Calculated properties

r2SCAN gives a boron interstitial (Bᵢ) in HfZr₄N₅ (I4/m) a ΔM_tot of the cell on adding one B atom of 0.00 Bohr magnetons.
r2SCAN predicts that a boron interstitial (Bᵢ) in Nb₂Mo₂AlC₃ (P6₃/mmc) has a ΔM_tot of the cell on adding one B atom of 0.00 Bohr magnetons.
r2SCAN predicts that a boron interstitial (Bᵢ) in Hf₄CN₃ (R3̄m) has a ΔM_tot of the cell on adding one B atom of 0.00 Bohr magnetons.
r2SCAN gives a boron interstitial (Bᵢ) in Sc₄In₂O₉ (P3̄c1) a ΔM_tot of the cell on adding one B atom of 0.00 Bohr magnetons.
r2SCAN gives interstitial B in ZrNb5C6 (C2/m) a ΔM_tot of the cell on adding one B atom of 0.00 Bohr magnetons.